Relaxed structures from a DFT study of Hf on Si's site near the interface of orthorhombic Hf0.5Zr0.5O2(100) on amorphous SiO2

They can include metastable forms and reference structures, such as a clean host or a free molecule. Learned potentials proposed many of the starting structures, and made any amorphous part.

A periodic cell (Hf26O174Si36Zr25, charge +2), relaxed in r2SCAN:
261
Lattice="11.3069 0 0 0.0483 11.343 0 0 0 25.8547" pbc="T T T"
O 2.832 6.002 0.037
O 9.602 7.973 0.026
O 6.68 0.995 0.144
O 11.248 10.091 0.074
O 4.831 7.652 0.188
O 7.188 8.764 0.239
O 9.244 1.83 0.36
O 4.764 4.104 0.429
O 2.468 10.943 0.387
O 0.247 6.475 0.473
Zr 2.349 1.792 0.924
Zr 9.068 3.948 1.149
Zr 4.631 5.868 1.243
Hf 3.542 9.337 1.155
Hf 1.422 5.015 1.28
Zr 11.327 8.439 1.261
Zr 6.808 10.664 1.272
Hf 10.444 0.495 1.42
Hf 5.822 2.747 1.359
Hf 8.184 7.404 1.468
O 10.97 3.831 1.719
O 6.608 6.133 1.737
O 8.769 10.658 1.744
O 4.181 1.544 1.771
O 1.876 8.374 1.926
O 5.315 10.027 2.432
O 0.878 1.034 2.455
O 2.01 3.312 2.511
O 7.619 3.276 2.48
O 3.08 5.516 2.532
O 8.851 5.591 2.562
O 9.9 7.859 2.59
O 6.435 0.994 2.739
O 4.176 7.824 2.679
O 11.025 10.152 2.691
O 9.754 1.663 3.032
O 5.245 4.042 2.995
O 0.72 6.143 3.041
O 7.48 8.583 2.958
O 2.994 10.644 3.007
Zr 4.576 0.474 3.64
Zr 0.217 2.797 3.631
Zr 7.026 5.084 3.686
Zr 2.438 7.336 3.721
Zr 9.275 9.654 3.763
Hf 3.43 4.029 4.047
Hf 5.632 8.563 4.004
Hf 1.236 10.854 4.003
Hf 7.914 1.77 4.05
Hf 10.281 6.267 4.064
O 5.806 6.495 4.443
O 3.506 1.969 4.469
O 10.3 4.201 4.476
O 1.244 8.779 4.515
O 8.08 11.063 4.502
O 0.485 1.263 5.027
O 5.045 10.314 5.049
O 7.269 3.532 5.068
O 2.778 5.77 5.093
O 9.563 8.06 5.079
O 1.661 3.526 5.239
O 8.46 5.794 5.224
O 6.182 1.26 5.342
O 3.937 8.056 5.275
O 10.712 10.359 5.274
O 9.158 1.982 5.737
O 4.675 4.215 5.72
O 0.182 6.495 5.73
O 6.961 8.779 5.657
O 2.473 11.068 5.697
Zr 2.298 1.783 6.321
Zr 9.086 4.05 6.334
Zr 4.57 6.312 6.33
Zr 0.064 8.611 6.322
Zr 6.843 10.86 6.323
Hf 10.35 0.613 6.648
Hf 8.114 7.4 6.627
Hf 5.844 2.846 6.699
Hf 1.351 5.102 6.682
Hf 3.638 9.671 6.651
O 6.428 6.196 7.097
O 1.924 8.533 7.125
O 4.128 1.707 7.194
O 10.938 3.949 7.152
O 8.676 10.803 7.162
O 0.823 1.104 7.611
O 7.62 3.405 7.73
O 3.136 5.637 7.692
O 9.889 7.927 7.658
O 5.402 10.21 7.682
O 11.026 10.201 7.841
O 1.981 3.375 7.95
O 8.771 5.668 7.854
O 4.276 7.958 7.865
O 6.52 1.138 7.992
O 0.747 6.238 8.35
O 7.502 8.541 8.314
O 9.755 1.735 8.414
O 5.228 3.933 8.425
O 3.054 10.796 8.376
Zr 2.504 7.416 8.909
Zr 9.201 9.722 8.924
Zr 4.748 0.622 9.008
Zr 0.169 2.875 8.987
Zr 6.939 5.197 8.95
Hf 10.209 6.403 9.209
Hf 1.211 10.819 9.175
Hf 5.696 8.688 9.319
Hf 7.927 1.912 9.387
Hf 3.417 4.016 9.387
O 1.201 8.759 9.643
O 5.694 6.592 9.678
O 10.291 4.34 9.82
O 3.515 1.953 9.993
O 8.263 11.262 9.956
O 0.604 1.207 10.136
O 9.606 8.144 10.243
O 2.725 5.811 10.27
O 5.134 10.443 10.291
O 7.295 3.692 10.432
O 8.41 5.968 10.423
O 10.705 10.374 10.377
O 3.891 8.186 10.534
O 1.6 3.537 10.645
O 6.179 1.44 10.652
O 7.039 8.947 10.927
O 11.313 6.539 11.026
O 4.66 4.287 11.061
O 2.253 10.835 11.127
O 9.168 2.198 11.154
Zr 9.033 4.279 11.534
Zr 4.453 6.394 11.473
Zr 0.149 8.661 11.467
Zr 2.179 1.545 11.553
Hf 10.032 0.417 11.696
Zr 6.752 10.95 11.718
Hf 1.24 5.273 11.888
Hf 8.251 7.563 11.863
Hf 5.901 3.04 12.16
O 6.387 6.405 12.159
O 1.853 8.217 12.278
Hf 3.375 9.509 12.321
O 10.874 4.004 12.513
O 0.284 1.492 12.645
O 8.49 11.104 12.592
O 3.02 5.814 12.867
O 9.907 8.198 12.899
O 11.017 10.334 12.95
O 3.498 0.992 12.97
O 8.778 5.821 13.025
O 5.185 10.386 13.116
O 6.103 1.266 13.176
O 4.615 7.776 13.176
O 1.897 3.293 13.293
O 7.447 3.83 13.253
Si 0.281 2.893 13.434
O 7.292 8.327 13.526
O 4.535 3.438 13.598
Si 6.106 7.277 13.576
Si 4.806 0.498 13.818
O 0.805 5.873 13.797
Si 10.366 9.297 14.033
Si 7.798 5.179 14.181
O 2.71 9.879 14.161
Si 3.166 3.523 14.418
Si 2.283 6.14 14.359
O 6.471 6.059 14.62
O 0.331 8.725 14.832
O 10.993 2.726 14.871
O 9.235 9.644 15.127
O 2.888 4.898 15.211
O 2.56 7.466 15.213
Si 1.897 8.953 15.195
O 4.752 0.65 15.438
O 2.872 2.349 15.49
O 8.65 5.005 15.534
O 0.353 0.336 15.954
Si 11.055 1.808 16.202
Si 4.11 1.826 16.391
O 9.515 7.386 16.447
O 5.099 3.127 16.521
O 9.513 1.642 16.646
Si 9.263 8.986 16.624
O 1.823 9.61 16.692
Si 9.387 5.806 16.753
O 10.796 5.06 17.03
Si 0.58 10.553 17.133
O 0.581 2.68 17.276
O 7.865 9.223 17.436
O 10.504 9.717 17.385
O 7.5 3.112 17.463
Si 6.012 3.631 17.764
O 3.655 1.414 17.897
Si 8.745 2.231 17.938
Si 11.146 3.871 18.084
O 6.075 5.23 18.077
O 8.629 5.616 18.158
O 0.831 0.066 18.481
O 9.82 3.164 18.74
O 8.173 0.976 18.764
Si 7.213 8.993 18.915
Si 7.285 5.866 18.99
O 5.426 2.895 19.074
O 0.829 4.445 19.201
O 5.631 9.286 19.172
O 7.297 7.436 19.301
Si 4.169 1.924 19.368
O 1.596 7.036 19.424
O 0.566 9.374 19.939
O 8.007 9.951 19.953
Si 0.387 10.976 19.958
Si 8.554 0.103 20.059
Si 1.397 5.595 20.139
O 3.223 9.099 20.075
O 10.134 0.025 20.232
O 4.698 0.665 20.208
Si 1.793 8.405 20.271
O 3.13 2.677 20.393
O 7.285 5.105 20.415
Si 4.777 9.015 20.526
O 2.827 5.214 20.764
O 1.187 0.321 21.13
O 8.002 0.911 21.322
O 5.055 7.588 21.274
Si 3.46 3.901 21.437
O 5.041 4.057 21.439
O 0.384 5.783 21.405
Si 6.506 4.61 21.733
O 5.126 10.065 21.72
Si 4.728 0.293 21.784
O 1.592 8.08 21.863
O 7.35 3.363 22.321
Si 0.557 7.004 22.444
O 3.332 0.53 22.521
Si 7.296 1.754 22.462
Si 1.733 0.606 22.604
O 5.788 1.196 22.606
O 6.284 5.835 22.79
Si 5.269 7.107 22.806
O 2.991 3.834 23.003
O 10.397 7.389 22.981
O 1.258 2.04 23.205
O 3.834 6.816 23.528
O 6.019 8.239 23.722
O 1.281 10.82 23.68
O 8.132 1.449 23.825
O 1.223 6.539 23.901
Si 2.28 2.924 24.146
Si 2.662 7.049 24.639
Hf 10.322 6.54 24.757
O 3.212 1.892 24.973
O 9.633 4.573 24.965
Si 5.795 8.673 25.238
Si 7.879 1.876 25.326
O 2.481 8.527 25.253
Si 1.148 10.969 25.265
O 1.612 3.642 25.512
O 8.661 5.537 25.593
O 5.152 10.096 25.676
O 0.523 1.089 25.768
O 7.324 3.333 25.761

A periodic cell (Hf26O174Si36Zr25, charge -1, net moment 1 μB), relaxed in r2SCAN:
261
Lattice="11.3069 0 0 0.0483 11.343 0 0 0 25.8547" pbc="T T T"
O 8.396 5.867 0.031
O 9.643 8.047 0.011
O 2.833 6 0.053
O 11.239 10.156 0.063
O 6.693 0.977 0.168
O 4.84 7.644 0.195
O 7.193 8.788 0.237
O 9.263 1.789 0.319
O 4.87 4.138 0.393
O 2.472 10.938 0.379
O 0.206 6.479 0.484
Zr 9.123 4.075 0.847
Zr 2.369 1.802 0.94
Zr 11.282 8.448 1.195
Hf 3.521 9.32 1.153
Hf 5.875 2.752 1.345
Hf 1.366 5.015 1.274
Zr 4.629 5.86 1.271
Zr 6.812 10.627 1.308
Hf 10.451 0.517 1.416
Hf 8.215 7.359 1.397
O 8.779 10.693 1.743
O 4.204 1.577 1.774
O 10.96 3.832 1.799
O 6.503 6.268 1.929
O 1.86 8.364 1.899
O 0.892 1.045 2.445
O 7.616 3.287 2.428
O 5.266 10.029 2.413
O 2.016 3.309 2.514
O 3.05 5.515 2.524
O 8.832 5.6 2.603
O 9.895 7.87 2.577
O 6.437 0.976 2.746
O 4.148 7.829 2.692
O 11.025 10.161 2.679
O 5.224 4.055 2.978
O 7.46 8.697 2.953
O 2.973 10.664 3.001
O 9.766 1.622 3.062
O 0.709 6.137 3.061
Zr 4.569 0.476 3.632
Zr 0.184 2.825 3.604
Zr 7.039 5.09 3.644
Zr 2.407 7.34 3.705
Zr 9.254 9.666 3.727
Hf 7.916 1.799 4.011
Hf 3.418 4.034 4.032
Hf 10.247 6.275 4.04
Hf 5.647 8.54 3.98
Hf 1.216 10.866 3.992
O 3.497 1.972 4.465
O 10.294 4.212 4.511
O 5.807 6.501 4.507
O 1.239 8.792 4.513
O 8.086 11.087 4.512
O 0.48 1.266 5.027
O 5.05 10.306 5.028
O 7.263 3.533 5.063
O 2.771 5.774 5.085
O 9.545 8.066 5.067
O 1.653 3.534 5.236
O 8.446 5.8 5.239
O 6.16 1.269 5.326
O 3.921 8.06 5.282
O 10.705 10.36 5.271
O 9.147 1.991 5.732
O 4.66 4.214 5.716
O 0.172 6.51 5.727
O 6.951 8.787 5.672
O 2.476 11.073 5.69
Zr 2.284 1.791 6.304
Zr 9.08 4.056 6.322
Zr 4.573 6.317 6.313
Zr 0.047 8.609 6.305
Zr 6.84 10.871 6.294
Hf 10.342 0.619 6.622
Hf 8.101 7.398 6.62
Hf 3.635 9.67 6.629
Hf 5.837 2.852 6.681
Hf 1.339 5.112 6.664
O 10.936 3.957 7.149
O 6.418 6.206 7.122
O 1.91 8.551 7.122
O 4.119 1.705 7.185
O 8.669 10.805 7.158
O 0.815 1.1 7.602
O 7.608 3.412 7.73
O 3.116 5.645 7.683
O 9.87 7.935 7.655
O 5.394 10.215 7.669
O 8.776 5.666 7.85
O 11.017 10.203 7.836
O 1.972 3.38 7.946
O 4.261 7.964 7.87
O 6.514 1.14 7.975
O 0.73 6.268 8.335
O 7.491 8.544 8.325
O 9.742 1.745 8.392
O 5.201 3.936 8.407
O 3.048 10.802 8.371
Zr 2.483 7.419 8.891
Zr 9.192 9.719 8.904
Zr 4.745 0.618 8.985
Zr 0.139 2.898 8.98
Zr 6.952 5.189 8.952
Hf 1.202 10.839 9.149
Hf 10.194 6.389 9.221
Hf 5.685 8.68 9.31
Hf 7.92 1.919 9.373
Hf 3.409 4.026 9.362
O 1.211 8.788 9.645
O 5.669 6.593 9.692
O 10.316 4.365 9.812
O 8.245 11.252 9.94
O 3.515 1.954 9.975
O 0.594 1.215 10.133
O 2.707 5.815 10.257
O 9.604 8.153 10.252
O 5.116 10.435 10.286
O 7.189 3.678 10.417
O 8.354 6.004 10.419
O 10.698 10.385 10.366
O 3.863 8.193 10.547
O 6.174 1.416 10.643
O 1.605 3.534 10.654
O 7.02 8.945 10.933
O 0.05 6.593 11.004
O 9.181 2.186 11.094
O 4.625 4.291 11.07
O 2.258 10.855 11.123
Zr 0.149 8.686 11.446
Zr 2.181 1.567 11.524
Zr 4.445 6.392 11.454
Zr 8.953 4.264 11.569
Hf 10.035 0.437 11.67
Zr 6.755 10.947 11.695
Hf 1.207 5.27 11.862
Hf 8.253 7.563 11.858
Hf 5.93 3.065 12.128
O 6.367 6.407 12.184
O 1.833 8.273 12.32
Hf 3.377 9.523 12.296
O 10.87 4.013 12.509
O 0.285 1.502 12.64
O 8.491 11.133 12.58
O 2.982 5.838 12.846
O 9.912 8.22 12.896
O 3.493 1.04 12.973
O 11.011 10.366 12.959
O 8.746 5.899 13.079
O 5.17 10.419 13.109
O 6.114 1.292 13.165
O 4.594 7.798 13.174
O 1.896 3.308 13.296
O 7.409 3.881 13.322
Si 0.282 2.908 13.412
O 7.265 8.375 13.51
O 4.549 3.472 13.61
Si 6.089 7.316 13.57
Si 4.808 0.539 13.793
O 0.775 5.892 13.79
Si 10.361 9.318 14.021
Si 7.771 5.237 14.208
O 2.723 9.911 14.171
Si 2.255 6.164 14.331
Si 3.172 3.558 14.396
O 6.457 6.138 14.665
O 11.001 2.73 14.858
O 0.317 8.769 14.855
O 9.223 9.634 15.132
O 2.873 4.931 15.193
O 2.535 7.483 15.203
Si 1.897 8.978 15.177
O 4.766 0.692 15.425
O 2.886 2.401 15.501
O 8.62 5.036 15.573
O 0.365 0.328 15.943
Si 11.075 1.804 16.171
Si 4.126 1.862 16.376
O 9.536 7.388 16.497
O 9.534 1.636 16.625
O 5.125 3.153 16.555
Si 9.262 8.986 16.627
O 1.825 9.612 16.698
Si 9.398 5.803 16.774
O 10.807 5.045 17.031
Si 0.58 10.552 17.129
O 0.603 2.666 17.253
O 7.855 9.206 17.444
O 10.491 9.736 17.392
O 7.54 3.107 17.472
Si 6.053 3.609 17.798
O 3.669 1.434 17.883
Si 8.781 2.212 17.927
Si 11.178 3.851 18.072
O 6.115 5.197 18.163
O 8.673 5.598 18.198
O 0.812 0.079 18.477
O 8.21 0.945 18.732
O 9.86 3.132 18.738
Si 7.196 8.965 18.919
Si 7.342 5.843 19.049
O 5.499 2.816 19.09
O 0.882 4.402 19.177
O 5.599 9.193 19.172
O 7.344 7.419 19.327
Si 4.204 1.887 19.362
O 1.565 6.988 19.463
O 0.602 9.372 19.909
Si 8.551 0.086 20.048
O 7.951 9.957 19.952
Si 0.393 10.966 19.957
O 4.682 0.582 20.162
Si 1.416 5.533 20.166
O 3.209 8.992 20.191
O 10.172 11.299 20.236
Si 1.744 8.344 20.338
O 3.204 2.653 20.412
O 7.38 5.101 20.48
Si 4.782 8.933 20.56
O 2.867 5.178 20.755
O 1.165 0.341 21.127
O 8.006 0.932 21.283
O 5.121 7.525 21.303
O 5.103 4.09 21.395
O 0.412 5.641 21.429
Si 3.527 3.889 21.452
Si 4.729 0.239 21.749
O 5.167 10.02 21.705
Si 6.563 4.601 21.78
O 1.417 8.017 21.892
O 7.368 3.328 22.362
O 3.332 0.453 22.476
O 5.774 1.183 22.537
Si 7.296 1.718 22.466
Si 0.496 6.841 22.518
Si 1.741 0.611 22.602
O 6.333 5.806 22.846
Si 5.306 7.072 22.857
O 3.099 3.803 23.019
O 10.308 7.106 23.014
O 1.327 2.067 23.178
O 3.866 6.784 23.538
O 6.039 8.232 23.737
O 1.27 10.845 23.676
O 8.101 1.332 23.812
O 1.289 6.446 23.893
Si 2.357 2.902 24.168
Si 2.664 7.018 24.642
Hf 10.12 6.328 24.853
O 3.262 1.826 24.954
O 10.211 4.373 25.081
O 2.497 8.514 25.215
Si 7.897 1.818 25.316
Si 5.799 8.674 25.258
Si 1.153 11.009 25.268
O 7.362 3.307 25.643
O 1.741 3.605 25.554
O 5.142 10.093 25.664
O 0.558 1.136 25.756

A periodic cell (Hf26O174Si36Zr25, charge +2), relaxed in r2SCAN:
261
Lattice="11.3069 0 0 0.0483 11.343 0 0 0 25.8547" pbc="T T T"
O 11.333 9.966 0.048
O 6.765 0.756 0.123
O 8.083 5.489 0.14
O 7.363 8.722 0.161
O 2.545 11.024 0.246
O 9.28 1.762 0.34
O 4.81 3.954 0.423
O 0.502 6.449 0.411
Zr 2.26 1.701 1.073
Zr 9.054 3.864 1.16
Hf 1.514 4.956 1.248
Zr 4.734 5.733 1.187
Zr 11.306 8.297 1.218
Hf 3.533 9.423 1.234
Zr 6.845 10.462 1.314
Hf 5.862 2.634 1.387
Hf 8.235 7.245 1.362
Hf 10.424 0.448 1.451
O 11.037 3.813 1.637
O 4.166 1.458 1.674
O 8.808 10.633 1.757
O 1.86 8.418 1.93
O 6.586 6.13 1.968
O 0.874 1.011 2.465
O 7.615 3.235 2.516
O 3.109 5.481 2.491
O 5.273 10.047 2.484
O 2.032 3.258 2.555
O 8.902 5.496 2.626
O 4.209 7.81 2.566
O 9.863 7.818 2.565
O 11.023 10.117 2.705
O 6.429 0.963 2.759
O 7.446 8.648 2.867
O 9.764 1.677 3.01
O 5.249 3.966 3.002
O 0.737 6.13 2.993
O 2.953 10.689 2.967
Zr 4.607 0.448 3.671
Zr 0.215 2.793 3.654
Zr 7.041 5.054 3.718
Zr 2.468 7.312 3.658
Zr 9.259 9.602 3.741
Hf 5.658 8.515 3.978
Hf 1.216 10.795 4.029
Hf 7.915 1.743 4.072
Hf 3.459 4.01 4.054
Hf 10.296 6.238 4.053
O 3.523 1.95 4.465
O 10.336 4.177 4.496
O 5.807 6.476 4.497
O 1.271 8.735 4.522
O 8.109 11.045 4.508
O 0.488 1.232 5.016
O 5.057 10.279 5.048
O 7.279 3.484 5.111
O 2.787 5.754 5.07
O 9.574 8.016 5.063
O 8.477 5.756 5.246
O 3.933 8.04 5.232
O 1.675 3.499 5.254
O 10.725 10.315 5.291
O 6.185 1.222 5.354
O 6.992 8.756 5.627
O 9.187 1.958 5.735
O 4.685 4.194 5.733
O 0.193 6.46 5.73
O 2.489 11.042 5.687
Zr 2.309 1.758 6.322
Zr 4.576 6.302 6.321
Zr 0.074 8.566 6.324
Zr 6.857 10.821 6.326
Zr 9.094 4.021 6.359
Hf 8.121 7.369 6.63
Hf 3.647 9.641 6.644
Hf 10.36 0.58 6.654
Hf 5.855 2.822 6.715
Hf 1.366 5.079 6.682
O 6.432 6.176 7.113
O 1.935 8.513 7.129
O 4.134 1.684 7.194
O 10.95 3.932 7.165
O 8.685 10.786 7.17
O 0.833 1.076 7.609
O 3.142 5.616 7.692
O 9.891 7.901 7.654
O 5.409 10.187 7.677
O 7.632 3.382 7.753
O 8.774 5.645 7.868
O 4.288 7.935 7.852
O 11.034 10.172 7.853
O 6.526 1.118 8.005
O 1.99 3.35 7.96
O 7.505 8.529 8.302
O 9.764 1.717 8.418
O 5.237 3.906 8.438
O 0.756 6.225 8.351
O 3.062 10.773 8.372
Zr 2.514 7.396 8.909
Zr 9.208 9.703 8.931
Zr 4.753 0.601 9.011
Zr 0.175 2.857 8.995
Zr 6.942 5.178 8.964
Hf 10.219 6.38 9.214
Hf 1.221 10.797 9.18
Hf 5.705 8.67 9.321
Hf 7.935 1.894 9.403
Hf 3.422 3.997 9.396
O 5.7 6.576 9.685
O 1.215 8.74 9.651
O 10.296 4.324 9.824
O 3.526 1.934 9.998
O 8.279 11.248 9.963
O 0.614 1.188 10.141
O 9.614 8.124 10.243
O 2.734 5.797 10.278
O 5.151 10.425 10.289
O 8.417 5.952 10.435
O 10.714 10.356 10.383
O 7.3 3.675 10.45
O 3.898 8.171 10.535
O 6.191 1.42 10.674
O 1.612 3.523 10.654
O 7.057 8.934 10.92
O 11.32 6.524 11.031
O 4.665 4.271 11.075
O 2.268 10.821 11.134
O 9.182 2.189 11.161
Zr 9.039 4.269 11.546
Zr 4.458 6.38 11.48
Zr 0.153 8.645 11.469
Zr 2.188 1.532 11.56
Hf 10.045 0.406 11.699
Zr 6.757 10.933 11.732
Hf 1.255 5.27 11.901
Hf 8.259 7.551 11.868
Hf 5.905 3.025 12.182
O 6.392 6.406 12.163
O 1.853 8.199 12.29
Hf 3.371 9.489 12.34
O 10.892 4.004 12.502
O 8.499 11.101 12.594
O 0.294 1.49 12.654
O 3.029 5.82 12.885
O 9.911 8.194 12.903
O 11.03 10.327 12.949
O 3.501 0.996 12.985
O 8.782 5.813 13.043
O 5.179 10.377 13.12
O 6.103 1.253 13.205
O 4.617 7.775 13.182
O 1.912 3.295 13.308
O 7.45 3.824 13.269
Si 0.296 2.898 13.431
O 7.293 8.332 13.522
O 4.546 3.442 13.619
Si 6.11 7.279 13.579
Si 4.801 0.483 13.836
O 0.813 5.873 13.807
Si 10.366 9.3 14.033
Si 7.796 5.176 14.197
O 2.7 9.877 14.174
Si 3.177 3.528 14.439
Si 2.285 6.152 14.379
O 6.47 6.064 14.623
O 10.99 2.773 14.862
O 0.319 8.732 14.852
O 9.227 9.664 15.112
O 2.897 4.908 15.227
O 2.54 7.481 15.244
Si 1.881 8.974 15.225
O 4.723 0.605 15.458
O 2.891 2.358 15.52
O 8.627 5.005 15.565
O 0.307 0.398 15.964
Si 11.043 1.886 16.211
Si 4.116 1.795 16.417
O 9.48 7.414 16.447
O 5.17 3.042 16.521
Si 9.248 9.018 16.614
O 9.498 1.786 16.656
O 1.79 9.68 16.706
Si 9.359 5.835 16.773
O 10.78 5.119 17.05
Si 0.537 10.62 17.145
O 0.599 2.757 17.264
O 7.856 9.269 17.423
O 10.48 9.756 17.38
O 7.473 3.079 17.705
Si 5.978 3.647 17.788
O 3.648 1.422 17.937
O 6.05 5.267 17.92
Si 8.802 2.264 18.033
Si 11.181 3.942 18.098
O 8.597 5.65 18.178
O 0.729 0.185 18.483
O 8.397 0.917 18.808
O 9.885 3.22 18.8
Si 7.195 5.889 18.92
Si 7.271 9.038 18.928
O 5.249 3.08 19.112
O 0.897 4.548 19.167
O 7.18 7.46 19.229
O 1.719 7.131 19.312
O 5.764 9.539 19.263
Si 4.075 2.015 19.412
O 0.638 9.445 19.825
O 3.313 9.205 19.909
O 8.229 9.865 19.946
Si 0.441 11.037 19.989
Si 8.668 0.05 20.132
Si 1.536 5.705 20.056
Si 1.894 8.509 20.145
O 4.663 0.832 20.325
O 7.065 5.057 20.297
O 2.996 2.742 20.412
O 10.23 0.052 20.488
Si 4.811 9.168 20.524
O 2.985 5.296 20.632
O 1.364 0.322 21.114
O 5.138 7.725 21.206
O 7.914 0.817 21.315
O 0.591 5.93 21.359
Si 3.36 3.962 21.458
O 4.94 3.963 21.706
Si 6.435 4.57 21.699
O 1.728 8.255 21.751
O 4.946 10.179 21.792
Si 4.677 0.428 21.893
O 7.365 3.338 22.208
Si 0.75 7.164 22.392
Si 7.314 1.742 22.458
Si 1.728 0.674 22.636
O 3.332 0.798 22.713
O 5.812 1.212 22.728
O 6.367 5.879 22.666
Si 5.399 7.182 22.71
O 2.601 3.954 22.905
O 10.579 7.397 22.986
O 1.053 2.006 23.267
O 3.975 6.838 23.414
O 6.146 8.334 23.604
O 1.3 10.819 23.653
O 8.198 1.453 23.792
O 1.464 6.782 23.84
Si 1.462 3.426 23.957
O 0.219 4.423 24.183
Hf 10.687 6.232 24.587
Si 2.911 7.029 24.625
O 9.172 4.934 25.181
Si 5.957 8.487 25.186
Si 1.138 10.942 25.237
Si 7.901 1.72 25.323
O 2.873 8.454 25.366
O 2.02 3.242 25.558
O 0.498 1.027 25.792
O 7.299 3.139 25.79
O 2.951 5.853 25.777
O 5.28 7.159 25.753
O 9.718 7.574 25.848
O 5.203 9.8 25.803
